compound  case  method  remark  result
gaseous TiCl2(OtBu)  name: (tert-butoxo)dichlorotitanium  ωB97M-V//ωB97X-D3(BJ)  -  Ti 3d share of the extra electron's orbital in the relaxed anion 85 %; Cl 3p share of the extra electron's orbital in the relaxed anion 9 %; share of the extra electron's orbital in the relaxed anion that lies outside the free atoms' occupied shells 6 %; root-mean-square radius of the extra electron's orbital in the relaxed anion 1.2 Å
gaseous TiCl(NMe2)2  name: chlorobis(dimethylamido)titanium  ωB97M-V//ωB97X-D3(BJ)  a ground state's spin is unsure  Ti 3d share of the extra electron's orbital in the relaxed anion 91 %; root-mean-square radius of the extra electron's orbital in the relaxed anion 1.2 Å
gaseous TiCl3(NH2)  name: amidotrichlorotitanium  ωB97M-V//ωB97X-D3(BJ)  -  Ti 3d share of the extra electron's orbital in the relaxed anion 77 %; Cl 3p share of the extra electron's orbital in the relaxed anion 13 %; share of the extra electron's orbital in the relaxed anion that lies outside the free atoms' occupied shells 8 %; root-mean-square radius of the extra electron's orbital in the relaxed anion 1.3 Å
gaseous TiFCl3  name: trichlorofluorotitanium  ωB97M-V//ωB97X-D3(BJ)  -  Ti 3d share of the extra electron's orbital in the relaxed anion 72 %; Cl 3p share of the extra electron's orbital in the relaxed anion 17 %; share of the extra electron's orbital in the relaxed anion that lies outside the free atoms' occupied shells 9 %; root-mean-square radius of the extra electron's orbital in the relaxed anion 1.3 Å
gaseous TiCp(NH2)2  name: diamido(cyclopentadienyl)titanium  ωB97M-V//ωB97X-D3(BJ)  -  Ti 3d share of the extra electron's orbital in the relaxed anion 83 %; C 2p share of the extra electron's orbital in the relaxed anion 7 %; root-mean-square radius of the extra electron's orbital in the relaxed anion 1.4 Å
gaseous TiF4(AsH3)  name: (arsine)tetrafluorotitanium  ωB97M-V//ωB97X-D3(BJ)  -  Ti 3d share of the extra electron's orbital in the relaxed anion 73 %; F 2p share of the extra electron's orbital in the relaxed anion 14 %; share of the extra electron's orbital in the relaxed anion that lies outside the free atoms' occupied shells 10 %; root-mean-square radius of the extra electron's orbital in the relaxed anion 1.1 Å
gaseous TiCl4(PMe3)  name: tetrachloro(trimethylphosphine)titanium  ωB97M-V//ωB97X-D3(BJ)  -  Ti 3d share of the extra electron's orbital in the relaxed anion 77 %; Cl 3p share of the extra electron's orbital in the relaxed anion 16 %; share of the extra electron's orbital in the relaxed anion that lies outside the free atoms' occupied shells 7 %; root-mean-square radius of the extra electron's orbital in the relaxed anion 1.3 Å
gaseous Ti(SH)3  name: tris(sulfanyl)titanium  ωB97M-V//ωB97X-D3(BJ)  -  Ti 3d share of the extra electron's orbital in the relaxed anion 89 %; share of the extra electron's orbital in the relaxed anion that lies outside the free atoms' occupied shells 4 %; root-mean-square radius of the extra electron's orbital in the relaxed anion 1.2 Å